{"compound": "C", "space_group": "Fd-3m", "system": "C–B complex (C_i–B_C), charge 0, spin 1/2, about Cs symmetry, nucleus: C with 4 C at 1.35 to 1.54 Å, 1.35 Å from the atom with the most spin", "method": "hybrid DFT (HSE06)", "isotropic ¹³C hyperfine coupling a [MHz]": -24.9, "axial ¹³C hyperfine coupling b (A∥ = a + 2b) [MHz]": 2.09, "net spin on the atom (in its Voronoi cell) [electrons]": 0.000, "net s spin on the atom (in its PAW sphere) [electrons]": -0.004, "net p spin on the atom (in its PAW sphere) [electrons]": -0.018}
{"compound": "3C-CSi", "system": "vanadium-on-Si substitution, 3C polytype, charge 0, spin 1/2, about D2d symmetry, nucleus: C with 4 Si at 1.88 to 1.89 Å, 4.76 Å from the atom with the most spin, mean of 8 alike", "method": "PBEsol on HSE06 geometries", "remark": "not a gapped ground state in this method", "isotropic ¹³C hyperfine coupling a [MHz]": 4.24, "axial ¹³C hyperfine coupling b (A∥ = a + 2b) [MHz]": 0.12, "net spin on the atom (in its Voronoi cell) [electrons]": 0.001}